Computed values

Ca2Ag3Sn2 (C2/m) by r2SCAN → electric field gradient (EFG) V_zz at calcium nuclei 0.73 ×10²¹ V/m², (V_xx − V_yy)/V_zz at the Ca site 0.10, absolute value of the nuclear quadrupole coupling constant of calcium 0.716 MHz, highest nuclear quadrupole resonance frequency of calcium 0.153 MHz, electric field gradient (EFG) V_zz at tin nuclei 14.8 ×10²¹ V/m², (V_xx − V_yy)/V_zz at the Sn site 0.87
Zr3PN6 (Cmc21) by r2SCAN → electric field gradient (EFG) V_zz at phosphorus nuclei -0.97 ×10²¹ V/m², (V_xx − V_yy)/V_zz at the P site 0.30
CuAu6In (No. 123) by r2SCAN → electric field gradient (EFG) V_zz at copper nuclei 0.39 ×10²¹ V/m², (V_xx − V_yy)/V_zz at the Cu site 0.00, absolute value of the nuclear quadrupole coupling constant of copper 2.10 MHz, highest nuclear quadrupole resonance frequency of copper 1.05 MHz, electric field gradient (EFG) V_zz at indium nuclei 0.51 ×10²¹ V/m², (V_xx − V_yy)/V_zz at the In site 0.00
Cs2KCd2Br7 (I4/mmm) by r²SCAN+rVV10 → electric field gradient (EFG) V_zz at cesium nuclei -1.48 ×10²¹ V/m², (V_xx − V_yy)/V_zz at the Cs site 0.00, absolute value of the nuclear quadrupole coupling constant of cesium 0.123 MHz, highest nuclear quadrupole resonance frequency of cesium 0.026 MHz, electric field gradient (EFG) V_zz at potassium nuclei 0.174 ×10²¹ V/m², (V_xx − V_yy)/V_zz at the K site 0.00